DFT results

With r2SCAN meta-GGA, we obtain for Ru11Si5 (Pm-3m, cubic) (constrained to the Fe11Si5 lattice) a mean density of states in a window of roughly ±0.4 eV centred on EF of 0.678 states/eV per atom, a Hill-averaged shear modulus GH of 115.2 GPa, a polycrystalline Young's modulus (Hill) of 327.1 GPa, a single-crystal elastic constant C11 of 711.1 GPa, a single-crystal elastic constant C12 of 661.2 GPa and a single-crystal elastic constant C44 of 275.8 GPa.

Calculations on TiCoRhSi (Cmmm, orthorhombic) (+2% biaxial (001) strain at constant perpendicular cell length) with GGA-PBEsol yield a mean density of states in a window of roughly ±0.4 eV centred on EF of 0.662 states/eV per atom, a strain energy of 15.68 meV per atom and an average in-plane stress (tensile positive) of 9.983 GPa.

Calculations on Sr8AuN4 (R-3m, rhombohedral) with DFT-LDA yield a mean density of states in a window of roughly ±0.4 eV centred on EF of 0.247 states/eV per atom.

Calculations on Pt2Ni3TiAl6 (Amm2, orthorhombic) (under uniaxial strain of +2.25% in the [100] direction, other dimensions fixed) with DFT-LDA (remark: doubtful: the average over energy may be far from the value at the Fermi level itself, and can even change the other way) yield a mean density of states in a window of roughly ±0.4 eV centred on EF of 0.480 states/eV per atom.